DFT results

Crystal	Space group	System	Theory	Remark	Result	experimental value
NaNCO (11-20) surface	R3m	6.9 Å thick film	DFT (LDA)	-	surface energy γ 0.30 J m⁻²	-
Ag2InGaTe4	I-4	Ti substituting for Ga, 1 in 5	DFT-r2SCAN	-	a-axis length 6.437 angstrom; lattice parameter c 12.56 angstrom; mean distance between the dopant and its 4 nearest neighbours 2.689 angstrom; volumetric strain based on volume per atom 0.471 %	-
GeSi7	P3m1	neutral Xe interstitial, 32-atom cell, Ge-rich	DFT (LDA)	doubtful: it includes the strain energy of another functional's geometry	energy of formation 6.50 eV	-
GeSb₂SeTe₃	-	substitutional Sn on the Sb site (SnSb) (site 2 of 2) in a sheet, +1% in-plane biaxial strain, 1 in 8 substituted	DFT-PBEsol	-	calculated maximum gap around the Fermi energy 0.500 eV; calculated gap between the highest occupied and lowest unoccupied levels 0.000 eV	-
IrRhAs2I2	-	sheet	DFT (LDA)	doubtful	vacuum work function 4.77 eV	-
TiW	Pm-3m	-	MACE-MPA-0 (machine-learned potential)	-	mixing energy relative to W and Ti in the Im-3m structure 42.94 meV/atom	-
V2CN	P4/mmm	(110) surface, 8.3 Å film	DFT (LDA)	-	near-Fermi-level density of states (DOS, window half-width ≈ 0.2 eV) 0.769 states/eV per atom	-
V₂Cl₂FBr₃	-	nanosheet	HSE03	doubtful	ionization potential (IP) 7.46 eV	-
rutile tin(IV) oxide (001) surface	P4₂/mnm	6.4 Å thick film	HSE06@PBE	-	calculated band gap 2.44 eV	bulk SnO2 (P42/mnm): band gap = 3.5 eV (approximate)
orthorhombic LaScO3	Pnma	(100) surface, 11.5 Å film	DFT-PBE	doubtful: it includes the strain energy of another functional's geometry	surface energy γ 1.11 J m⁻²	-
RuMo	P-6m2	-	DFT-r2SCAN	-	near-Fermi-level density of states (DOS, window half-width ≈ 0.4 eV) 0.896 states/eV per atom	-
W12TaMo	P-1	-	PET-OMat-S (machine-learned potential)	-	Voigt–Reuss–Hill shear modulus 130.9 GPa; Hill-averaged Young's modulus 340.4 GPa; highest Γ-point phonon frequency of the simulation cell 244.0 cm⁻¹; alloy formation enthalpy from the C2/m parent compounds W₆Mo and W₆Ta -10.25 meV/atom; Poisson's ratio (Hill) 0.300; speed of sound (longitudinal, polycrystalline) 5.029 km/s	-
AgAu₂	P-3m1	-	DFT-r2SCAN	-	V/N 17.5 Å^3/atom	-
TaSi2	Fddd	(001) surface, 6.5 Å film	DFT-PBE	-	surface energy γ 2.28 J m⁻²	-
ordered Hf₀.₅Zr₀.₅N	Pm	substitutional C on the N site (CN) (site 2 of 6), 8.33% C-doped	DFT-PBE	-	near-Fermi-level density of states (DOS, window half-width ≈ 0.4 eV) 0.297 states/eV per atom	-
ordered Zn₀.₅Cd₀.₅SeO₃	P2₁/c	-	DFT-PBEsol	-	average distance between Cd and its 6 nearest neighbours 2.336 angstrom; average distance between Zn and its 6 nearest neighbours 2.133 angstrom	-
VTa₂C₃ (010) surface	Immm	8.7 Å thick film	DFT-PBEsol	-	vacuum work function 3.83 eV	-
AlGaInN₃	Imm2	-	DFT-PBEsol	-	a-axis length 3.257 angstrom; unit-cell parameter b 3.259 angstrom; lattice parameter c 13.91 angstrom	-
ordered W₀.₅Mo₀.₅ (010) surface	Cmmm	8.9 Å thick film	RPBE	doubtful: it includes the strain energy of another functional's geometry	surface energy γ 2.86 J m⁻²	-
lithium iron arsenide (LiFeAs)	P4/nmm	(100) surface plane, 3.7 Å thick film	DFT-PBE	doubtful	surface energy γ 1.31 J m⁻²	-
rock-salt scandium(III) nitride (001) surface	-	6.7 Å thick film	DFT-PBEsol	-	electron affinity (EA) 3.48 eV	-
Ga₂BAs₃	P3m1	neutral native B interstitial (Bᵢ), 24 atoms per supercell	PBE0	doubtful	M_tot per cell 0.500 Bohr magnetons; maximum local spin moment 0.050 Bohr magnetons	-
SnSi₂Ge₃	Cmc2₁	-	GFN1-xTB (tight binding)	-	Voigt–Reuss–Hill shear modulus 32.40 GPa; Hill-averaged Young's modulus 85.07 GPa; highest Γ-point phonon frequency of the simulation cell 351.0 cm⁻¹; alloy formation enthalpy from the P63mc parent compounds SiGe and SnGe -45.50 meV/atom; Poisson's ratio (Hill) 0.313; HV (empirical estimate) 4.893 GPa	-
rutile germanium(IV) oxide	-	substitutional Sb on the Ge site (SbGe), 1 out of 8	PET-MAD-S 1.6 (machine-learned potential)	-	substitution energy E_sub 2.02 eV	-